| formula | symmetry | case | method | remark | result | lab value |
|---|---|---|---|---|---|---|
| InGaZnO4 (IGZO) | R3m | (11-20) facet, film 6.7 angstroms in thickness | PBE | - | ⟨dNN⟩ 1.961 Å; film thickness measured between the outermost atomic centers 5.296 Å; closest atom–atom distance 1.867 Å | - |
| MgF2 | - | (100) film, about 9 Å thick, with H for the outermost F | PBE | - | electron affinity 2.10 eV | - |
| CsPbBr3 (cesium lead bromide) | Amm2 | - | PBE | doubtful: it includes the strain energy of another functional's geometry | formation energy per atom -1.40 eV/atom | - |
| diamond cubic Si | Fd-3m | (111) surface, 15.8 Å film, hydrogen-capped | HSE06@PBE | - | electron affinity 3.57 eV | - |
| graphite (carbon) | P63/mmc | neutral vacancy (Va(C)) (site 2 of 2), 36-atom cell, chemical potentials of the pure elements | PBE | doubtful: it includes the strain energy of another functional's geometry | ΔEf 7.80 eV | - |
| GeHf3Si2N8 | Pm | - | HSE03 | - | theoretical VBM–CBM gap 3.08 eV | - |
| MoAlSi(0001) | P3212 | film 6.6 angstroms in thickness | LDA | - | electronic density of states near the Fermi level (within about 0.2 eV) 0.813 states/eV per atom | - |
| CoCu4 | C2/m | (100) surface, 3.7 Å film | PBEsol | - | ⟨dNN⟩ 2.445 Å; film thickness measured between the outermost atomic centers 2.644 Å; closest atom–atom distance 2.439 Å | - |
| HfTi2N3 | Immm | - | PBEsol | - | calculated density 8.691 g/cm3; ⟨dNN⟩ 2.126 Å; a-axis lattice constant 3.055 Å; b lattice parameter 4.319 Å; lattice parameter c 9.160 Å; mean bond length at the Hf site for 6-fold coordination 2.177 Å | - |
| fluorite-type nickel disilicide | - | - | PET-OMat-S (machine-learned potential) | - | polycrystalline shear modulus in the Voigt-Reuss-Hill approximation 39.30 GPa; VRH-averaged elastic modulus E 107.9 GPa; C11 179.5 GPa; C12 123.5 GPa; C44 49.30 GPa | - |
| CdMg3S3Te | P3m1 | neutral Te vacancy, 32-atom cell | r2SCAN | - | mean radial displacement of the defect's first coordination shell (positive outward) -0.090 Å; maximum host-atom displacement 0.948 Å | - |
| CrTaN2 | Cm | - | PBEsol | not the ground state | net spin moment 0.42 μB/atom | - |
| 3R-tungsten disulfide | R3m | - | PBEsol | - | conduction-band effective mass 0.54 m0 | - |
| BaSi6N8O | Imm2 | neutral vacant silicon site (Va(Si)) (next to 3 N and 1 O), 32-atom cell, chemical potentials of the pure elements | r2SCAN | - | ΔEf 11.96 eV | - |
| GeSiN2O | Cc | neutral germanium on the silicon site (Ge(Si)), 30-atom cell, chemical potentials of the pure elements | MACE-MPA-0+D3(BJ) (machine-learned potential) | - | ΔEf 2.84 eV | - |
| γ-Ge3N4 | Fd-3m | - | PBE | - | volume per atom 10.3 Å3/atom | - |
| hcp titanium | - | - | r2SCAN | - | electronic density of states near the Fermi level (within about 0.2 eV) 0.900 states/eV per atom; average band velocity magnitude at EF 3.164 10⁵ m/s | - |
| anatase-type zirconia(0 0 1) | - | film 8.0 angstroms in thickness | SCAN | - | ionization energy 6.20 eV | - |
| Ga2Al2PN3 | Fmm2 | (110) surface, 7.2 Å film | PBE | - | ⟨dNN⟩ 1.921 Å; film thickness measured between the outermost atomic centers 6.352 Å; closest atom–atom distance 1.797 Å | - |
| TaVF(0 1 0) | Cm | film 7.6 angstroms in thickness | PBEsol | - | theoretical VBM–CBM gap 0.00 eV | - |
| CdInAlO4(11-20) | R3m | film 8.3 angstroms in thickness | SevenNet-l3i5 (machine-learned potential) | - | specific surface energy 0.79 J/m^2 | - |
| NaO3Br | P213 | - | HSE03 | - | theoretical VBM–CBM gap 5.84 eV | optical gap = 4.85 eV (single crystal, fundamental absorption, indirect transitions, optical absorption) |
| Pd3PtS4 | Fmmm | - | LDA | doubtful: it includes the strain energy of another functional's geometry | energy of mixing ΔE_mix (reference states: PtS and PdS, both in space group P42/mmc) -0.647 meV atom⁻¹ | - |
| ordered MoS0.5Se1.5 | P3m1 | - | rev-vdW-DF2 | - | a-axis lattice constant 3.268 Å; lattice parameter c 12.85 Å | - |
| cubic Cs3AlF6 | Fm-3m | neutral Cs vacancy (6-fold site), 40-atom cell, from the pure elements | r2SCAN+D4 | doubtful: the cells may differ in a second way, such as a distortion that only some of them made, so their differences needn't come from the stated change | ΔEf 6.14 eV | - |
| HfZrSi2O8 | I-4m2 | neutral vacant silicon site (Va(Si)) (site 2 of 2), 36-atom supercell | AM05 | - | net μ_spin per cell 4 Bohr magnetons; largest on-site spin moment 0.798 Bohr magnetons | - |
| ordered Al0.25In0.75Se | P1 | - | r2SCAN+D3(BJ) | - | a-axis lattice constant 6.030 Å; b lattice parameter 6.356 Å; lattice parameter c 6.364 Å; calculated density 5.385 g/cm3; ⟨dNN⟩ 2.546 Å; mean interlayer distance 4.655 Å | - |
| GeSi5(1 0 0) | Imm2 | 5.8 Å film with H-terminated surfaces | PBEsol | - | ionization energy 4.78 eV | - |
| NbP (niobium phosphide) | I41md | - | r2SCAN | - | volume per atom 16.0 Å3/atom | - |
| Y4P2Se3 | P-6m2 | - | r2SCAN | - | maximum zone-centre phonon frequency ω_max of the modelled cell 254.8 1/cm | - |
| CsKSnCl6 | F-43m | - | PBEsol | - | Debye temperature derived from elastic moduli 154.3 K | - |
| Ta2WCN2 | Amm2 | - | PBE | - | formation energy per atom -0.74 eV/atom | - |